Simulation summary

## aqueous [Ti(C4H6NO4)(OH)3(H2O)], distorted octahedral, singlet, ligand bound by 1 amine N and 1 carboxyl O, protonated at carboxyl O; ligand, in any protonation state: L-aspartate
ωB97M-V/SMD//B3LYP-D4 with no outer waters results
HOMO energy level (E_HOMO): -10.288 eV
orbital energy of the possibly diffuse LUMO: 0.575 eV
ΔE_solv (continuum model): -201.9 kJ mol⁻¹
total dipole moment: 17.52 D

## aqueous [Pb(C2H4O7P2)(H2O)]²⁻ ion, distorted pyramidal, with the ion at the apex, singlet, ligand bound by 3 phosphoryl O, protonated at alcohol O; ligand, in any protonation state: 1-hydroxyethane-1,1-diphosphonate
ωB97M-V/SMD//B3LYP-D4 with no outer waters results
HOMO energy level (E_HOMO): -9.209 eV
orbital energy of the possibly diffuse LUMO: 0.918 eV
ΔE_solv (continuum model): -913.7 kJ mol⁻¹
electric dipole moment μ (centre-of-mass origin): 22.94 D

## [Si(C4H4O5)(OH)3]− in water, trigonal bipyramidal, singlet, ligand bound by 1 alcohol O and 1 carboxyl O, protonated at carboxyl O; ligand, in any protonation state: L-malate
ωB97M-V/SMD//B3LYP-D4 with no outer waters results
HOMO energy level (E_HOMO): -10.017 eV
orbital energy of the possibly diffuse LUMO: 0.764 eV
ΔE_solv (continuum model): -289.9 kJ mol⁻¹
electric dipole moment μ (centre-of-mass origin): 9.51 D

## [Zn(C2H3N)(H2O)5]²⁺(aq), octahedral, singlet, ligand bound by 1 N; ligand, in any protonation state: acetonitrile
ωB97M-V/SMD//B3LYP-D4 with no outer waters results
HOMO energy level (E_HOMO): -12.057 eV
orbital energy of the possibly diffuse LUMO: 0.333 eV
ΔE_solv (continuum model): -829.9 kJ mol⁻¹
electric dipole moment μ (centre-of-mass origin): 5.22 D

## aqueous [Zr(C3H2O4)(OH)3(H2O)]⁻, distorted octahedral, singlet, ligand bound by 2 carboxyl O; ligand, in any protonation state: malonate
ωB97M-V/SMD//B3LYP-D4 with no outer waters results
HOMO energy level (E_HOMO): -9.938 eV
orbital energy of the possibly diffuse LUMO: 0.692 eV
ΔE_solv (continuum model): -337.5 kJ mol⁻¹
electric dipole moment μ (centre-of-mass origin): 12.15 D

## aqueous [CrO3Cl2]²⁻, trigonal bipyramidal, singlet
ωB97M-V/SMD//B3LYP-D4 with no outer waters results
HOMO energy level (E_HOMO): -8.906 eV
orbital energy of the possibly diffuse LUMO: -0.401 eV
ΔE_solv (continuum model): -785.0 kJ mol⁻¹
electric dipole moment μ (centre-of-mass origin): 0.03 D

## aqueous [IrCl3(H2O)3], octahedral, singlet
ωB97M-V/SMD//B3LYP-D4 with no outer waters results
HOMO energy level (E_HOMO): -8.933 eV
orbital energy of the possibly diffuse LUMO: 0.386 eV
ΔE_solv (continuum model): -135.7 kJ mol⁻¹
total dipole moment: 6.90 D

## [AlF3(H2O)3] in water, octahedral, spin multiplicity 1
ωB97M-V/SMD//B3LYP-D4 with no outer waters results
HOMO energy level (E_HOMO): -11.848 eV
orbital energy of the possibly diffuse LUMO: 0.497 eV
ΔE_solv (continuum model): -186.4 kJ mol⁻¹
total dipole moment: 11.95 D

## [TeF(OH)3(H2O)] in water, distorted square-based pyramidal, singlet spin state
ωB97M-V/SMD//B3LYP-D4 with no outer waters results
HOMO energy level (E_HOMO): -10.385 eV
orbital energy of the possibly diffuse LUMO: 0.528 eV
ΔE_solv (continuum model): -141.4 kJ mol⁻¹
total dipole moment: 11.74 D

## [WO2Cl2(OH)(H2O)]− in water, distorted octahedral, S = 0
ωB97M-V/SMD//B3LYP-D4 with no outer waters results
HOMO energy level (E_HOMO): -9.865 eV
orbital energy of the possibly diffuse LUMO: 0.259 eV
ΔE_solv (continuum model): -260.3 kJ mol⁻¹
electric dipole moment μ (centre-of-mass origin): 7.20 D

## [Al(C3H7NO2)(OH)(H2O)4]²⁺(aq), octahedral, singlet, ligand bound by 1 carboxyl O, protonated at amine N; ligand, in any protonation state: L-alaninate
ωB97M-V/SMD//B3LYP-D4 with no outer waters results
HOMO energy level (E_HOMO): -10.789 eV
orbital energy of the possibly diffuse LUMO: 0.371 eV
ΔE_solv (continuum model): -897.8 kJ mol⁻¹
electric dipole moment μ (centre-of-mass origin): 14.17 D

## aqueous [Cu(CN)(H2O)4]⁺, square pyramidal, doublet, ligand bound by 1 C; ligand, in any protonation state: cyanide
ωB97M-V/SMD//B3LYP-D4 with no outer waters results
HOMO energy level (E_HOMO): -10.994 eV
orbital energy of the possibly diffuse LUMO: -1.153 eV
ΔE_solv (continuum model): -377.4 kJ mol⁻¹
electric dipole moment μ (centre-of-mass origin): 12.97 D

## [Y(NH2OH)(H2O)7]3+ (solvent: water), square antiprismatic, singlet, ligand bound by 1 O on N, protonated at amine N; ligand, in any protonation state: hydroxylamine
ωB97M-V/SMD//B3LYP-D4 with no outer waters results
HOMO energy level (E_HOMO): -10.802 eV
orbital energy of the possibly diffuse LUMO: 0.257 eV
ΔE_solv (continuum model): -1786.5 kJ mol⁻¹
electric dipole moment μ (centre-of-mass origin): 6.88 D

## [Sn(NO3)(OH)3(H2O)2] in water, octahedral, singlet, ligand bound by 1 O; ligand, in any protonation state: nitrate
ωB97M-V/SMD//B3LYP-D4 with no outer waters results
HOMO energy level (E_HOMO): -10.845 eV
orbital energy of the possibly diffuse LUMO: 0.169 eV
ΔE_solv (continuum model): -171.5 kJ mol⁻¹
total dipole moment: 15.32 D

## aqueous [YF4(OH)(H2O)2]²⁻ ion, pentagonal bipyramidal, S = 0
ωB97M-V/SMD//B3LYP-D4 with no outer waters results
HOMO energy level (E_HOMO): -9.919 eV
orbital energy of the possibly diffuse LUMO: 0.761 eV
ΔE_solv (continuum model): -880.3 kJ mol⁻¹
electric dipole moment μ (centre-of-mass origin): 4.96 D

## aqueous [Cr(HO2)2(OH)(H2O)3], octahedral, quartet, ligand bound by 2 O, protonated at O ×2; ligand, in any protonation state: peroxide
ωB97M-V/SMD//B3LYP-D4 with no outer waters results
HOMO energy level (E_HOMO): -8.909 eV
orbital energy of the possibly diffuse LUMO: 0.597 eV
ΔE_solv (continuum model): -228.3 kJ mol⁻¹
total dipole moment: 17.22 D